Ta3Cr3C2N4 [No. 156] / MACE-MPA-0 (machine-learned potential) / lowest zone-center optical phonon frequency (negative if imaginary): -92.04 1/cm
Ba2CuO2Cl2 [No. 139] / MACE-MPA-0 (machine-learned potential) / lowest zone-center optical phonon frequency (negative if imaginary): 65.44 1/cm
Pt3PdNi4 [No. 25] / PET-OMat-S (machine-learned potential) / lowest zone-center optical phonon frequency (negative if imaginary): 47.94 1/cm
C18Br6 [Fdd2] / HSE06+D3(BJ) / lowest zone-center optical phonon frequency (negative if imaginary): 14.19 1/cm
ZrTa3C4 [No. 12] / PET-OMAD-S (machine-learned potential) / lowest zone-center optical phonon frequency (negative if imaginary): 103.9 1/cm
Co3PdPt2 [No. 38] / PET-OMat-S (machine-learned potential) / lowest zone-center optical phonon frequency (negative if imaginary): 64.82 1/cm
AuInSe2 [No. 166] / SevenNet-l3i5 (machine-learned potential) / lowest zone-center optical phonon frequency (negative if imaginary): -48.98 1/cm
OsS2Cl12 [C2/m] / rVV10 / lowest zone-center optical phonon frequency (negative if imaginary): 32.25 1/cm
MoRu2Zn [No. 225] / hybrid DFT (HSE06) / lowest zone-center optical phonon frequency (negative if imaginary): 144.3 1/cm
CaHfN2 [No. 129] / DFT (PBEsol) (remark: doubtful: two programs disagree under PBEsol) / lowest zone-center optical phonon frequency (negative if imaginary): -33.34 1/cm
TiW2NbCo8 [No. 156] / MACE-MPA-0 (machine-learned potential) / lowest zone-center optical phonon frequency (negative if imaginary): 66.91 1/cm
In3Al4As4P3 [No. 160] / SevenNet-0 (machine-learned potential) / lowest zone-center optical phonon frequency (negative if imaginary): 23.31 1/cm
NbRuMo4 [No. 65] / SevenNet-0 (machine-learned potential) / lowest zone-center optical phonon frequency (negative if imaginary): 70.43 1/cm
NiSc2S4 [No. 227] / PET-OMat-S (machine-learned potential) (remark: not the ground state) / lowest zone-center optical phonon frequency (negative if imaginary): 84.75 1/cm
ordered Cd0.5Zn0.5Se [No. 156], -2.4% biaxial strain in the (0001) plane / DFT (PBEsol) / lowest zone-center optical phonon frequency (negative if imaginary): 38.68 1/cm
Ti4PtNiAl6 [Imm2] / EAM (force field) / lowest zone-center optical phonon frequency (negative if imaginary): 60.10 1/cm